When ordered AlAs0.5P0.5 (space group P-4m2) is calculated with PBE0 (remark: doubtful: it includes the strain energy of another functional's geometry), the mixing energy relative to AlAs and AlP in the F-43m structure is 8.522 meV/atom.